DFT results

Task: estimate the PBE result for the (11-20) surface of GdEuO2 [R3m] (5.7 Å film).
Answer: calculated band gap 0.00 eV

Task: estimate the PBE result for the (11-20) surface of Mg2Sb3 [P-3m1] (4.8 Å film).
Answer: mean NN distance 2.848 Å, slab thickness between the outermost nuclei 2.541 Å and shortest interatomic distance 2.838 Å

Task: estimate the RPBE result for a cadmium atom occupying a copper lattice site in CaCuP [P6$_3$/mmc] (25% Cd).
Answer: density of states within about 0.4 eV of the Fermi energy 0.248 states/eV per atom

Q: What does PBEsol give for C$_3$NNb$_4$ [Pm$\bar{3}$m]?
A: The atomic volume is 10.9 Å^3/atom.

Task: estimate the PET-OMAD-S (machine-learned potential) result for AlAs$_2$In$_2$Sb [P3m1].
Answer: E$_f$ -0.16 eV per atom

Q: What does LDA give for ZnNi2O4 [Fd-3m]?
A: The density of states within about 0.4 eV of the Fermi energy is 0.618 states/eV per atom, the spin polarization around the Fermi energy is 59.43 % and the largest on-site spin moment is 0.655 Bohr magnetons.

Q: What does r²SCAN+D4 give for a two-dimensional (2D) nanosheet of γ-GaSe (2 layers)?
A: The cleavage energy E$_{cl}$ is 0.24 J/m2.

Task: estimate the optB88-vdW result for a vanadium atom occupying a hafnium lattice site in HfSTe$_3$W [P3m1] (1 in 4).
Answer: ΔE$_{sub}$ 1.84 eV

Task: estimate the PBEsol result for ordered Mg$_{0.125}$Zn$_{0.125}$Hg$_{0.75}$Se$_{0.125}$S$_{0.125}$Te$_{0.75}$ [R3m].
Answer: calculated band gap 0.00 eV

Task: estimate the PBEsol result for a neutral beryllium-on-silicon antisite defect in Be$_2$NbSi$_2$Y [P$\bar{3}$m1] (under +2% of biaxial strain in the (0001) plane (on the ordered crystal's own axes), 24-atom cell).
Answer: density of states within about 0.4 eV of the Fermi energy 0.320 states/eV per atom

Q: What does PBEsol give for a (001)-oriented surface of ordered PtGe$_{0.5}$Si$_{0.5}$ [P2$_1$/c] (7.3 Å film)?
A: The density of states within about 0.2 eV of the Fermi energy is 0.360 states/eV per atom.

Task: estimate the WC result for a (110) surface slab of H$_2$Ti (about 8 Å thick, with Lu for the outermost Ti).
Answer: density of states within about 0.2 eV of the Fermi energy 0.466 states/eV per atom

Q: What does PBEsol give for ordered K$_{0.5}$Li$_{0.5}$Ta$_{0.5}$Nb$_{0.5}$O$_3$ [R3] (remark: doubtful: the cell and its end members may not have kept one structure)?
A: The KLiTa$_2$O$_6$–KLiNb$_2$O$_6$ mixing energy (R3 endmembers as reference) is 0.058 meV per atom.

Task: estimate the PBE+rVV10L result for a (110)-oriented surface of ordered KBr$_{0.5}$I$_{0.5}$ [P4/mmm] (11.9 Å film).
Answer: CBM depth below vacuum 2.06 eV

Q: What does PBEsol give for an aluminum atom occupying a zinc lattice site in ordered Mg$_{0.75}$Zn$_{0.25}$S [Pm$\bar{3}$m] (1 in 4)?
A: The calculated HOMO-LUMO gap is 0.000 eV.

Q: What does MACE-MPA-0 (machine-learned potential) give for a neutral titanium-on-hafnium antisite defect in ordered Hf$_{0.5}$Zr$_{0.25}$Ti$_{0.25}$O$_2$ [Cmmm] (24-atom cell, from the pure elements)?
A: The energy of formation is 1.81 eV.

Task: estimate the PET-OMAD-S+D3(BJ) (machine-learned potential) result for a (010)-oriented surface of ordered In$_{0.5}$Ga$_{0.25}$Al$_{0.25}$Sb [Cm] (6.8 Å film).
Answer: surface energy 0.73 J/m2

Q: What does LDA give for a germanium atom occupying an indium lattice site in BInP$_2$ [P3m1] (1 in 9)?
A: The density of states within about 0.4 eV of the Fermi energy is 0.183 states/eV per atom.

Q: What does PBE give for a (110) film of CoNiAl2 (about 10 Å thick, with Cu for the outermost Al)?
A: The magnetic moment per atom is 0.16 μB per atom.

Task: estimate the PBEsol result for In3GaSb4 [P-43m].
Answer: volumetric mass density 5.660 g/cm^3, mean NN distance 2.730 Å, unit cell dimension a 6.418 Å and mean interatomic distance between antimony and its 4 nearest neighbouring atoms 2.780 Å

Task: estimate the PBEsol result for fcc Ir [Fm-3m].
Answer: unit cell dimension a 3.830 Å, volumetric mass density 22.73 g/cm^3, mean NN distance 2.708 Å and mean interatomic distance between iridium and its 12 nearest neighbouring atoms 2.708 Å
Experiment gives it a = 3.84 Å and a density of 22.56 g/cm³ (at STP).

Task: estimate the PBE result for the neutral tungsten vacancy (site 2 of 3) in ordered W$_{0.75}$Mo$_{0.25}$N [Cm] (24-atom cell, from the pure elements).
Answer: energy of formation -2.27 eV

Q: What does PBE give for the (11-20) surface of WC-type NbN [P-6m2] (5.9 Å film)?
A: The mean NN distance is 2.115 Å, the slab thickness between the outermost nuclei is 4.226 Å and the shortest interatomic distance is 2.055 Å.

Q: What does BLYP give for a (100)-oriented surface of Cu$_3$KS$_2$ [C2/m] (6.6 Å film)?
A: The workfunction is 2.80 eV.